* Sr3Au2In7 (space group C2/m), Ga at the In position (7-fold site), 1 in 21: r²SCAN cell length a 10.75 Å, unit-cell parameter b 6.232 Å, lattice constant c 10.14 Å, average distance from the impurity site to the 7 nearest atoms 2.958 Å, atomic volume change ΔΩ/Ω0 -0.877 %
* La2YScO6 (space group P21/c): r²SCAN cell length a 5.777 Å, unit-cell parameter b 5.960 Å, lattice constant c 10.10 Å, crystallographic density Dx 5.890 g/cc, average nearest-neighbour interatomic distance 2.186 Å, lattice angle β of the conventional cell 124.6 °
* FeCoPtNi5 (space group P4/mmm), Zn substituting for Pt, 1 in 4: PBEsol cell length a 3.538 Å, lattice constant c 7.068 Å, average distance from the impurity site to the 12 nearest atoms 2.512 Å, atomic volume change ΔΩ/Ω0 -0.936 %
* SnSi5N8 (space group Pm), Ge at the Si position (site 5 of 5), 1 in 10: r²SCAN cell length a 7.772 Å, unit-cell parameter b 2.998 Å, lattice constant c 7.899 Å, average distance from the impurity site to the 4 nearest atoms 1.869 Å, atomic volume change ΔΩ/Ω0 1.562 %
* PdPt6 (space group C2/m): PBEsol cell length a 9.181 Å, unit-cell parameter b 2.764 Å, lattice constant c 8.280 Å, crystallographic density Dx 20.29 g/cc, average nearest-neighbour interatomic distance 2.751 Å, lattice angle β of the conventional cell 95.71 °
* Sn6Ge5Si5 (space group P3m1), Sb substituting for Ge (site 3 of 5), 1 in 15: r²SCAN cell length a 4.207 Å, lattice constant c 27.71 Å, average distance from the impurity site to the 4 nearest atoms 2.811 Å, atomic volume change ΔΩ/Ω0 1.120 %
* Sr3Hf2O7 (space group Ccce): r²SCAN cell length a 5.729 Å, unit-cell parameter b 21.29 Å, lattice constant c 5.728 Å
* Lu2MnSe4 (space group Fd-3m): PBEsol cell length a 11.26 Å [expt.: a = 11.4 Å (spinel)]
* Ni2ZnAl2 (space group P-3m1): r²SCAN cell length a 4.000 Å, lattice constant c 4.876 Å, crystallographic density Dx 5.818 g/cc, average nearest-neighbour interatomic distance 2.429 Å, smallest interatomic separation 2.424 Å
* wolframite-type ScNbO4 (space group P2/c), Ge substituting for Nb, 1 in 8: r²SCAN cell length a 4.806 Å, unit-cell parameter b 5.660 Å, lattice constant c 5.084 Å, average distance from the impurity site to the 6 nearest atoms 1.911 Å, atomic volume change ΔΩ/Ω0 -0.975 %
* Al2SiS (space group I-42d): HSE06 cell length a 5.544 Å, lattice constant c 11.26 Å
* hcp Ag (space group P63/mmc), Sb substituting for Ag, 3.12% Sb: r²SCAN cell length a 2.904 Å, lattice constant c 4.786 Å, average distance from the impurity site to the 12 nearest atoms 2.965 Å, atomic volume change ΔΩ/Ω0 1.185 %